DFT results

We ran r2SCAN on AlFe3Si2 in P6/mmm, hexagonal and found that its density of states within about 0.4 eV of the Fermi level is 0.435 states/eV per atom, its spin polarisation near the Fermi level is -34.70 %, its largest spin moment on one atom is 1.771 μB and its orbital moment of the most magnetic element is 0.047 μB. We ran AM05 on Ti3MnC2As2 in P3m1, trigonal and found that its density of states within about 0.4 eV of the Fermi level is 0.466 states/eV per atom, its spin polarisation near the Fermi level is 1.27 % and its largest spin moment on one atom is 1.891 μB. We ran HSE06 on a neutral Ge interstitial in La4Ge3 in I-43d (28-atom cell) and found that its density of states within about 0.4 eV of the Fermi level is 0.320 states/eV per atom. When Ge incorporated on the Si sublattice (next to 9 Ir and 1 Ni) in NiIr3Si2 in Pmc2_1, orthorhombic (1-in-8 replacement) is calculated with r2SCAN, the density of states within about 0.4 eV of the Fermi level is 0.554 states/eV per atom. We ran rVV10 on WMoTa2S8 in Pmm2, orthorhombic and found that its density of states within about 0.4 eV of the Fermi level is 0.486 states/eV per atom, its shear modulus (Hill average) is 31.17 GPa, its Young's modulus (Hill average) is 78.97 GPa, its highest zone-centre vibration of the computed cell is 391.4 cm⁻¹, its energy of mixing from TaMoS4 and TaWS4 in the Pmma structure is -0.046 meV/atom and its Poisson's ratio (Hill average) is 0.267. We ran PBEsol on the neutral O interstitial in Pd2Ca4N in I4/mmm, tetragonal (35-atom simulation cell) and found that its density of states within about 0.4 eV of the Fermi level is 0.326 states/eV per atom. We ran optPBE-vdW on Zn incorporated on the Mn sublattice (4-fold site) in NiMn5S8 in I-4m2, tetragonal (1-in-10 replacement) and found that its density of states within about 0.4 eV of the Fermi level is 0.526 states/eV per atom, its net spin moment of the cell is 15 μB and its largest spin moment on one atom is 3.285 μB. When Ru substituting for Ta in Ta2Si in I4/mcm (1 in 16) is calculated with r2SCAN+SOC, the density of states within about 0.4 eV of the Fermi level is 0.519 states/eV per atom. We ran TM on Pb substituting for Al in Ta2AlC MAX phase in P63/mmc (1 in 8) and found that its density of states within about 0.4 eV of the Fermi level is 0.342 states/eV per atom. We ran LAK on Au in Fm-3m and found that its density of states within about 0.4 eV of the Fermi level is 0.278 states/eV per atom. We ran BEEF-vdW on Pu2AsP in P4/mmm, tetragonal and found that its density of states within about 0.4 eV of the Fermi level is 2.663 states/eV per atom, its spin polarisation near the Fermi level is 98.74 %, its largest spin moment on one atom is 5.013 μB and its energy of mixing from PuAs and PuP in the Fm-3m structure is 15.85 meV/atom. We ran rev-vdW-DF2 on Al15Rh16Sb in Fm-3m, cubic and found that its density of states within about 0.4 eV of the Fermi level is 0.491 states/eV per atom. When Ti5Se4 in I4/m, tetragonal is calculated with HSE06, the density of states within about 0.4 eV of the Fermi level is 0.537 states/eV per atom. We ran LDA on Ni2Cu2PdSc in Imm2, orthorhombic and found that its density of states within about 0.4 eV of the Fermi level is 0.819 states/eV per atom. When Y3IrO7 in C2221 is calculated with r2SCAN (remark: not the ground state), the density of states within about 0.4 eV of the Fermi level is 0.183 states/eV per atom, the spin polarisation near the Fermi level is -69.78 % and the largest spin moment on one atom is 1.231 μB. We ran r2SCAN on Al substituting for Fe in FeIr3 in Pm-3m (1 in 8) and found that its density of states within about 0.4 eV of the Fermi level is 0.875 states/eV per atom, its spin polarisation near the Fermi level is 20.92 %, its net spin moment of the cell is 25.48 μB and its largest spin moment on one atom is 3.245 μB.